Calculated properties

| Compound | Symmetry | Functional | Calculated band-gap energy [eV] |
|---|---|---|---|
| In3GaN4 | I-42m | DD-RSH-CAM with spin-orbit coupling | 0.82 |
| Ba7Sr6HgO28 | P-1 | an optimally tuned hybrid with spin-orbit coupling | 4.87 |